At the HSE06//r²SCAN+rVV10 level, the (0001) surface of β-Si<sub>3</sub>N<sub>4</sub> bearing 6.0 NH<sub>2</sub> and 6.0 NH per nm², after 2.0 NH<sub>2</sub> per nm² were replaced by Cl (1.50 nm² cell) shows an E<sub>HOMO</sub> of the slab's top half (vs. vacuum level) of -5.76 eV and a LUMO energy of the top half of the slab with respect to the vacuum level of -0.72 eV. At the HSE06//r²SCAN+rVV10 level, α-MoO<sub>3</sub>(010) following HF adsorption on the bare surface to θ = 7.0 nm⁻² (1.29 nm² cell) (remark: a rebuilt layer, which a real surface needn't reach; the slab may be too thin) shows an E<sub>HOMO</sub> of the slab's top half (vs. vacuum level) of -9.32 eV and a LUMO energy of the top half of the slab with respect to the vacuum level of -5.70 eV. According to HSE06//r²SCAN+rVV10, AlN(10-10), with one OH on each top Al and one H on each top N, after replacing 2.2 OH per nm² by F (0.93 nm² cell) (remark: the starting surface has a lower form) has an E<sub>HOMO</sub> of the slab's top half (vs. vacuum level) of -8.01 eV and a LUMO energy of the top half of the slab with respect to the vacuum level of -2.13 eV. At the r²SCAN+rVV10 level, 4H-SiC(0001), with one H on each top Si atom, after replacing 1.0 H per nm² by F (0.98 nm² cell) (remark: on the hexagonally stacked one of this polytype's two terraces; this method missed its lab check on level shifts) shows an E<sub>HOMO</sub> of the slab's top half (vs. vacuum level) of -6.57 eV and a LUMO energy of the top half of the slab with respect to the vacuum level of -3.49 eV. At the r²SCAN+rVV10 level, Si<sub>0.5</sub>Ge<sub>0.5</sub>(100)-2×1 with one Cl per dimer atom, post-replacement of 0.8 Cl/nm² with F (1.23 nm² cell) (remark: one random arrangement of the alloy; this method missed its lab check on level shifts) shows an E<sub>HOMO</sub> of the slab's top half (vs. vacuum level) of -6.36 eV and a LUMO energy of the top half of the slab with respect to the vacuum level of -5.08 eV. According to HSE06//r²SCAN+rVV10, originally adsorbate-free Ge(100) with buckled dimer rows in p(2×2) order, with 3.1 Br nm⁻² added by adsorption (1.28 nm² cell) (remark: r2SCAN+rVV10 missed its lab check on level shifts) has an E<sub>HOMO</sub> of the slab's top half (vs. vacuum level) of -5.92 eV and a LUMO energy of the top half of the slab with respect to the vacuum level of -4.83 eV. At the r²SCAN+rVV10 level, HF/MgO(100) (17.0 molecules nm⁻² adsorbed on the clean surface) (1.41 nm² cell) (remark: a rebuilt layer, which a real surface needn't reach) shows an E<sub>HOMO</sub> of the slab's top half (vs. vacuum level) of -7.76 eV and a LUMO energy of the top half of the slab with respect to the vacuum level of -2.23 eV. At the HSE06//r²SCAN+rVV10 level, the (0001) surface of GaN, three quarters of its topmost gallium atoms capped by NH<sub>2</sub> and the remainder by NH<sub>3</sub>, after exchanging 5.7 NH<sub>2</sub> per square nanometer for fluorine (1.05 nm² cell) (remark: the polar slab has an unscreened field) shows an E<sub>HOMO</sub> of the slab's top half (vs. vacuum level) of -6.82 eV and a LUMO energy of the top half of the slab with respect to the vacuum level of -2.66 eV. At the r²SCAN+rVV10 level, initially clean bixbyite In<sub>2</sub>O<sub>3</sub>(111) with 6.8 O atoms per nm² each replaced by 2 Cl (1.78 nm² cell) (remark: a rebuilt layer, which a real surface needn't reach) shows an E<sub>HOMO</sub> of the slab's top half (vs. vacuum level) of -7.91 eV and a LUMO energy of the top half of the slab with respect to the vacuum level of -4.93 eV. At the r²SCAN+rVV10 level, a structurally rearranged, initially clean (001) face of monoclinic HfO<sub>2</sub> with 2.8 oxygen atoms per square nanometer each replaced by 2 Br (1.05 nm² cell) (remark: a rebuilt layer, which a real surface needn't reach) shows an E<sub>HOMO</sub> of the slab's top half (vs. vacuum level) of -7.50 eV and a LUMO energy of the top half of the slab with respect to the vacuum level of -3.51 eV. At the HSE06//r²SCAN+rVV10 level, initially bare InP(110), after adsorbing 6.1 HCl per nm² (1.47 nm² cell) (remark: a rebuilt layer, which a real surface needn't reach; r2SCAN+rVV10 missed its lab check on level shifts) shows an E<sub>HOMO</sub> of the slab's top half (vs. vacuum level) of -6.83 eV and a LUMO energy of the top half of the slab with respect to the vacuum level of -4.61 eV. According to r²SCAN+rVV10, a rearranged form of fluorinated wurtzite ZnO(10-10), with F, after replacing 2.2 O per nm² by 2 F each (1.34 nm² cell) (remark: a rebuilt layer, which a real surface needn't reach) has an E<sub>HOMO</sub> of the slab's top half (vs. vacuum level) of -7.76 eV and a LUMO energy of the top half of the slab with respect to the vacuum level of -5.84 eV. At the r²SCAN+rVV10 level, initially clean amorphous InGaZnO<sub>4</sub> after adsorption of 12.0 HF/nm² (1.16 nm² cell) (remark: a rebuilt layer, which a real surface needn't reach; one patch of a glass that a learned potential made) shows an E<sub>HOMO</sub> of the slab's top half (vs. vacuum level) of -8.36 eV and a LUMO energy of the top half of the slab with respect to the vacuum level of -4.62 eV. At the HSE06//r²SCAN+rVV10 level, HF-adsorbed bixbyite Y<sub>2</sub>O<sub>3</sub>(111) (0.5 HF/nm², initially bare) (1.94 nm² cell) shows an E<sub>HOMO</sub> of the slab's top half (vs. vacuum level) of -6.33 eV and a LUMO energy of the top half of the slab with respect to the vacuum level of -1.65 eV. At the HSE06//r²SCAN+rVV10 level, a restructured surface of fluorine-containing amorphous SiO<sub>2</sub> following exchange of 2.1 oxygen atoms per nm² for 2 F apiece (1.45 nm² cell) (remark: one patch of a glass that a learned potential made) shows an E<sub>HOMO</sub> of the slab's top half (vs. vacuum level) of -10.31 eV and a LUMO energy of the top half of the slab with respect to the vacuum level of -1.97 eV. According to r²SCAN+rVV10, amorphous Ta<sub>2</sub>O<sub>5</sub> with OH (rearranged, 4.7 HF adsorbed per nm²) (1.27 nm² cell) (remark: a rebuilt layer, which a real surface needn't reach; one patch of a glass that a learned potential made) has an E<sub>HOMO</sub> of the slab's top half (vs. vacuum level) of -7.86 eV and a LUMO energy of the top half of the slab with respect to the vacuum level of -4.03 eV. According to HSE06//r²SCAN+rVV10, initially clean amorphous Al<sub>2</sub>O<sub>3</sub> after adsorption of 9.9 HF/nm² (1.11 nm² cell) (remark: a rebuilt layer, which a real surface needn't reach; one patch of a glass that a learned potential made; the slab may be too thin) has an E<sub>HOMO</sub> of the slab's top half (vs. vacuum level) of -8.44 eV and a LUMO energy of the top half of the slab with respect to the vacuum level of -1.85 eV. According to r²SCAN+rVV10, rutile SnO<sub>2</sub>(110) pre-fluorinated to 4.7 terminal and 4.7 bridging F per nm², with 6.2 HF per nm² subsequently adsorbed (1.29 nm² cell) (remark: a rebuilt layer, which a real surface needn't reach; sensitive to the slab's thickness) has an E<sub>HOMO</sub> of the slab's top half (vs. vacuum level) of -8.47 eV and a LUMO energy of the top half of the slab with respect to the vacuum level of -6.48 eV. According to HSE06//r²SCAN+rVV10, hydroxylated β-Ga2O3(010), with 5.8 terminal OH and 5.8 bridging OH per nm² (1.37 nm² cell) has an E<sub>HOMO</sub> of the slab's top half (vs. vacuum level) of -7.78 eV and a LUMO energy of the top half of the slab with respect to the vacuum level of -3.10 eV. At the HSE06//r²SCAN+rVV10 level, Si(110) with one H on every top Si atom after H→Cl exchange of 7.2 per nm² (1.25 nm² cell) (remark: r2SCAN+rVV10 missed its lab check on level shifts) shows an E<sub>HOMO</sub> of the slab's top half (vs. vacuum level) of -6.19 eV and a LUMO energy of the top half of the slab with respect to the vacuum level of -4.59 eV. According to HSE06//r²SCAN+rVV10, anatase-phase TiO<sub>2</sub>(101) slab, bare at the start, after O → 2 Br replacement at 5.2 O sites per nm² (1.16 nm² cell) (remark: a rebuilt layer, which a real surface needn't reach) has an E<sub>HOMO</sub> of the slab's top half (vs. vacuum level) of -7.98 eV and a LUMO energy of the top half of the slab with respect to the vacuum level of -5.74 eV. According to r²SCAN+rVV10, a rearranged form of hydroxylated hexagonal La2O3(0001), with OH, after adsorbing 0.8 HF per nm² (1.20 nm² cell) (remark: a rebuilt layer, which a real surface needn't reach) has an E<sub>HOMO</sub> of the slab's top half (vs. vacuum level) of -4.78 eV and a LUMO energy of the top half of the slab with respect to the vacuum level of -0.89 eV.